First-principles data

a-In–Ga–Zn–O with cation ratio In:Ga:Zn = 10:1:1, O atom (bonded to 4 In; 3.05 Å from the defect) at an O vacancy (charge +2; the missing O was bonded to 3 In; nearest metals In at 2.3 Å, In at 2.5 Å, In at 3.0 Å, In at 3.2 Å and In at 3.5 Å)
functional: r2SCAN
remark: not checked against measurements; a learned potential made the glass; without the cell's charged background, about 0.2 eV higher per unit of positive charge; with the core hole its sign may differ
initial-state O 1s binding energy relative to the average for oxygen in the defect-free film: 0.14 eV
O 1s binding energy shift without final-state effects, relative to the same atom in the absence of the defect: 0.09 eV

amorphous In-Ga-Zn oxide (In:Ga:Zn = 2:1:1), O atom (bonded to 3 In and 1 Ga; 3.58 Å from the defect) at interstitial H (charge -1; as a hydroxyl; nearest metals In at 2.7 Å, In at 2.8 Å, In at 2.9 Å, Ga at 2.9 Å and Ga at 2.9 Å)
functional: r2SCAN
remark: not checked against measurements; a learned potential made the glass; metals trap two of the electrons, and in HSE06 such forms are almost never as stable as charge +1; includes a lasting rearrangement of the glass; without the cell's charged background, about 0.2 eV higher per unit of positive charge; with the core hole its sign may differ
initial-state O 1s binding energy relative to the average for oxygen in the defect-free film: 0.54 eV
O 1s binding energy shift without final-state effects, relative to the same atom in the absence of the defect: 0.13 eV

amorphous InGaZnO4 quenched at 3 K/ps, O atom (bonded to 2 In, 1 Ga and 1 Zn; 3.24 Å from the defect) at an O vacancy holding one H (charge +1; as H on metal; the missing O was bonded to 3 In and 1 Zn; nearest metals Zn at 2.0 Å, In at 2.0 Å, In at 2.7 Å, In at 3.1 Å and Ga at 3.3 Å)
functional: r2SCAN
remark: not checked against measurements; a learned potential made the glass; without the cell's charged background, about 0.2 eV higher per unit of positive charge; with the core hole its sign may differ
initial-state O 1s binding energy relative to the average for oxygen in the defect-free film: 0.06 eV
O 1s binding energy shift without final-state effects, relative to the same atom in the absence of the defect: 0.00 eV

a-In–Ga–Zn–O with cation ratio In:Ga:Zn = 5:1:6, O atom (bonded to 1 In and 3 Zn; 3.78 Å from the defect) at an O vacancy (charge +2; the missing O was bonded to 2 In and 2 Zn; nearest metals Zn at 2.3 Å, In at 2.4 Å, Zn at 2.5 Å, In at 2.6 Å and Zn at 3.0 Å)
functional: r2SCAN
remark: not checked against measurements; a learned potential made the glass; without the cell's charged background, about 0.2 eV higher per unit of positive charge; with the core hole its sign may differ
initial-state O 1s binding energy relative to the average for oxygen in the defect-free film: 0.07 eV
O 1s binding energy shift without final-state effects, relative to the same atom in the absence of the defect: 0.08 eV

amorphous Ga-Zn oxide (Ga:Zn = 2:1), O atom (bonded to 3 Ga; 2.80 Å from the defect) at interstitial H (charge -1; as H on metal; nearest metals Ga at 1.6 Å, Ga at 2.1 Å, Ga at 2.9 Å, Zn at 3.1 Å and Zn at 3.2 Å)
functional: r2SCAN
remark: not checked against measurements; a learned potential made the glass; usually not the lowest form at this charge; includes a lasting rearrangement of the glass; without the cell's charged background, about 0.2 eV higher per unit of positive charge; with the core hole its sign may differ
initial-state O 1s binding energy relative to the average for oxygen in the defect-free film: -0.18 eV
O 1s binding energy shift without final-state effects, relative to the same atom in the absence of the defect: -0.25 eV

non-crystalline In2O3, O atom (bonded to 4 In; 3.39 Å from the defect) at interstitial H (charge +1; as a hydroxyl; nearest metals In at 2.5 Å, In at 2.5 Å, In at 2.6 Å, In at 2.7 Å and In at 2.8 Å)
functional: r2SCAN
remark: not checked against measurements; a learned potential made the glass; without the cell's charged background, about 0.2 eV higher per unit of positive charge; with the core hole its sign may differ
initial-state O 1s binding energy relative to the average for oxygen in the defect-free film: 0.12 eV
O 1s binding energy shift without final-state effects, relative to the same atom in the absence of the defect: 0.11 eV

amorphous In-Ga-O with In:Ga = 3:1, O atom (bonded to 4 In; to 3 In without the defect; 3.51 Å from the defect) at interstitial H (charge +1; as a hydroxyl; nearest metals In at 2.7 Å, In at 2.8 Å, In at 2.8 Å, In at 3.0 Å and In at 3.0 Å)
functional: r2SCAN
remark: not checked against measurements; a learned potential made the glass; includes a lasting rearrangement of the glass; without the cell's charged background, about 0.2 eV higher per unit of positive charge; with the core hole its sign may differ
initial-state O 1s binding energy relative to the average for oxygen in the defect-free film: 0.55 eV
O 1s binding energy shift without final-state effects, relative to the same atom in the absence of the defect: 0.95 eV

amorphous In-Ga-O with In:Ga = 1:1, O atom (bonded to 2 In and 1 Ga; to 3 In and 1 Ga without the defect; 2.76 Å from the defect) at an O vacancy (charge 0; the missing O was bonded to 2 In and 1 Ga; nearest metals In at 1.6 Å, In at 1.8 Å, Ga at 2.2 Å, Ga at 3.6 Å and Ga at 3.7 Å)
functional: r2SCAN
remark: not checked against measurements; a learned potential made the glass; with the core hole its sign may differ
initial-state O 1s binding energy relative to the average for oxygen in the defect-free film: -0.27 eV
O 1s binding energy shift without final-state effects, relative to the same atom in the absence of the defect: -0.25 eV

a-In–Ga–Zn–O with cation ratio In:Ga:Zn = 1:2:1, O atom (bonded to 3 Ga; 3.89 Å from the defect) at interstitial H (charge +1; as a hydroxyl; nearest metals Zn at 2.4 Å, Zn at 2.5 Å, Zn at 2.7 Å, Ga at 3.1 Å and Ga at 3.1 Å)
functional: r2SCAN
remark: not checked against measurements; a learned potential made the glass; without the cell's charged background, about 0.2 eV higher per unit of positive charge; with the core hole its sign may differ
initial-state O 1s binding energy relative to the average for oxygen in the defect-free film: 0.82 eV
O 1s binding energy shift without final-state effects, relative to the same atom in the absence of the defect: 0.14 eV

a-In–Ga–Zn–O with cation ratio In:Ga:Zn = 3:1:1, O atom (bonded to 2 In and 2 Ga; to 2 In and 1 Ga without the defect; 3.44 Å from the defect) at an O vacancy holding one H (charge -1; as H on metal; the missing O was bonded to 2 In and 1 Zn; nearest metals Ga at 1.1 Å, Zn at 1.8 Å, Zn at 2.0 Å, In at 3.3 Å and Zn at 3.4 Å)
functional: r2SCAN
remark: not checked against measurements; a learned potential made the glass; it may ionize in a larger cell; metals trap two of the electrons, and in HSE06 such forms are almost never as stable as charge +1; without the cell's charged background, about 0.2 eV higher per unit of positive charge; with the core hole its sign may differ
initial-state O 1s binding energy relative to the average for oxygen in the defect-free film: 0.63 eV
O 1s binding energy shift without final-state effects, relative to the same atom in the absence of the defect: 0.00 eV

amorphous In-Ga-Zn oxide (In:Ga:Zn = 4:1:1), O atom (bonded to 3 In; 2.68 Å from the defect) at an O vacancy (charge 0; the missing O was bonded to 3 In; nearest metals In at 1.5 Å, In at 1.9 Å, In at 2.9 Å, In at 3.5 Å and In at 3.7 Å)
functional: r2SCAN
remark: not checked against measurements; a learned potential made the glass; the structure isn't a minimum in HSE06; with the core hole its sign may differ
initial-state O 1s binding energy relative to the average for oxygen in the defect-free film: -0.12 eV
O 1s binding energy shift without final-state effects, relative to the same atom in the absence of the defect: 0.11 eV

a-In–Ga–Zn–O with cation ratio In:Ga:Zn = 1:3:2, O atom (bonded to 1 Ga and 2 Zn; 3.71 Å from the defect) at interstitial H (charge +1; as a hydroxyl; nearest metals Ga at 2.5 Å, In at 2.6 Å, Zn at 2.7 Å, Ga at 2.9 Å and Ga at 3.3 Å)
functional: r2SCAN
remark: not checked against measurements; a learned potential made the glass; without the cell's charged background, about 0.2 eV higher per unit of positive charge; with the core hole its sign may differ
initial-state O 1s binding energy relative to the average for oxygen in the defect-free film: -0.34 eV
O 1s binding energy shift without final-state effects, relative to the same atom in the absence of the defect: 0.24 eV

amorphous In-Zn-O with In:Zn = 1:2, O atom (bonded to 1 In and 3 Zn; 3.46 Å from the defect) at an O vacancy holding one H (charge -1; as H on metal; the missing O was bonded to 2 In and 2 Zn; nearest metals Zn at 1.9 Å, Zn at 2.0 Å, In at 2.2 Å, In at 2.4 Å and Zn at 3.3 Å)
functional: r2SCAN
remark: not checked against measurements; a learned potential made the glass; it may ionize in a larger cell; metals trap two of the electrons, and in HSE06 such forms are almost never as stable as charge +1; without the cell's charged background, about 0.2 eV higher per unit of positive charge; with the core hole its sign may differ
initial-state O 1s binding energy relative to the average for oxygen in the defect-free film: 0.14 eV
O 1s binding energy shift without final-state effects, relative to the same atom in the absence of the defect: 0.04 eV

amorphous In-Zn-O with In:Zn = 1:3, O atom (bonded to 1 In and 3 Zn; 1.77 Å from the defect) at interstitial H (charge -1; as a hydroxyl; nearest metals Zn at 2.2 Å, Zn at 2.3 Å, In at 2.5 Å, In at 2.6 Å and In at 2.6 Å)
functional: r2SCAN
remark: not checked against measurements; a learned potential made the glass; it may ionize in a larger cell; metals trap two of the electrons, and in HSE06 such forms are almost never as stable as charge +1; includes a lasting rearrangement of the glass; without the cell's charged background, about 0.2 eV higher per unit of positive charge; with the core hole its sign may differ
initial-state O 1s binding energy relative to the average for oxygen in the defect-free film: 0.41 eV
O 1s binding energy shift without final-state effects, relative to the same atom in the absence of the defect: 0.11 eV

a-In–Ga–Zn–O with cation ratio In:Ga:Zn = 5:1:3, O atom (bonded to 3 In; 2.70 Å from the defect) at interstitial H (charge -1; as a hydroxyl; nearest metals Zn at 2.6 Å, In at 2.6 Å, Zn at 3.0 Å, In at 3.0 Å and In at 3.2 Å)
functional: r2SCAN
remark: not checked against measurements; a learned potential made the glass; it may ionize in a larger cell; metals trap two of the electrons, and in HSE06 such forms are almost never as stable as charge +1; includes a lasting rearrangement of the glass; without the cell's charged background, about 0.2 eV higher per unit of positive charge; with the core hole its sign may differ
initial-state O 1s binding energy relative to the average for oxygen in the defect-free film: -0.09 eV
O 1s binding energy shift without final-state effects, relative to the same atom in the absence of the defect: 0.07 eV

a-In–Ga–Zn–O with cation ratio In:Ga:Zn = 1:1:4, O atom (bonded to 1 Ga and 3 Zn; 3.84 Å from the defect) at an O vacancy (charge 0; the missing O was bonded to 4 Zn; nearest metals Zn at 1.5 Å, Zn at 1.8 Å, Zn at 1.9 Å, Zn at 3.2 Å and Zn at 3.3 Å)
functional: r2SCAN
remark: not checked against measurements; a learned potential made the glass; with the core hole its sign may differ
initial-state O 1s binding energy relative to the average for oxygen in the defect-free film: 0.09 eV
O 1s binding energy shift without final-state effects, relative to the same atom in the absence of the defect: -0.26 eV